Calculated properties

Compound  Space group  Case  Theory  Remark  Result
orpiment (diarsenic trisulfide)  -  -  G₀W₀@r2SCAN (with r2SCAN's spin-orbit coupling added)  -  computed minimum direct band gap (G0W0+SOC) 3.22 eV; computed direct QP gap minus fundamental QP gap (G_0W_0, SOC included) 0.23 eV
CdEr2Os  P4/mmm, tetragonal  -  r2SCAN+rVV10  4f moments left out  net spin moment 0.00 Bohr magnetons per atom
ErCuW2O8  P-1  -  r²SCAN  4f levels left out  computed energy gap 1.30 eV
Al2Ni3Ti  P-3m1, trigonal  -  r²SCAN  -  E_form -0.64 eV/atom
OTi2Zr  Cmmm, orthorhombic  -  r²SCAN  -  volume 14.8 Å^3/atom
LiSnTe2  C2/c, monoclinic  neutral Sn vacancy (VSn), Sn-rich growth conditions  r2SCAN+rVV10  -  defect formation enthalpy ΔHf 1.39 eV
GaKSb4  Pnma, orthorhombic  -  r2SCAN+rVV10  -  density ρ 5.12 g/cc; E_coh per atom 2.81 eV/atom
GeO4Ti  Cmcm, orthorhombic  -  r²SCAN  -  relative mass loss Δm/m0 for the first O2 release step 17.3 %
Sc4O  Cmce  -  r²SCAN  -  volume 19.4 Å^3/atom
BiCoO3 (bismuth cobaltite)  Pnma, orthorhombic  -  r2SCAN+U  -  elastic shear modulus 69 GPa; modulus of elasticity 181 GPa
In7Pt3  Im-3m, cubic  neutral Pt vacancy (VPt)  r²SCAN  -  net magnetic moment of the vacancy supercell relative to the pristine supercell 0.00 μB
CdMg2S5Zn2  I-4m2, tetragonal  -  a fit to the RPA's screening (on r2SCAN's bands)  -  reciprocal screening length 1.23 Å⁻¹
KMgAs  P4/nmm  (001) surface  the study of adsorption in HSE06 (starting from r2SCAN+rVV10's structures)  at this coverage  HSE06 adsorption energy of H 1.35 eV
B31 nickel monosilicide  -  (111) surface plane  RPBE  on (111), next to Ni and Si  RPBE dissociative adsorption energy of H2 (adjacent fragments) -0.46 eV
Ca2HfO4  Pbam, orthorhombic  -  DD-r2SCANH with spin-orbit coupling  -  minimum direct energy gap less the fundamental gap with the dielectric-dependent hybrid DD-r²SCANH 0.00 eV
ScSnZr2  P4/mmm, tetragonal  -  r²SCAN  -  E_form -0.40 eV/atom